When cubic InC (space group Fm-3m, No. 225) is calculated with r2SCAN meta-GGA, the calculated density is 7.634 g/cm³, the ⟨dNN⟩ is 2.398 Å, the cell parameter a is 4.796 Å and the C-site bond length averaged over the 6 nearest neighbours is 2.398 Å.
We ran DFT (PBE) on tetragonal NaBiRu2O6 (space group P4mm, No. 99) and found that its volume is 12.6 Å^3/atom.
When orthorhombic In2GaSb2Bi (space group Imm2, No. 44) (ε_[001] = -1.5%, uniaxial) is calculated with DFT-LDA, the energy relative to the unstrained structure is 0.884 meV per atom and the applied uniaxial stress (σ > 0 for tension) is -0.536 GPa.
We ran PBE+U on orthorhombic Na2VWO6 (space group Pnn2, No. 34) and found that its magnetic moment per atom is 0.10 Bohr magnetons per atom.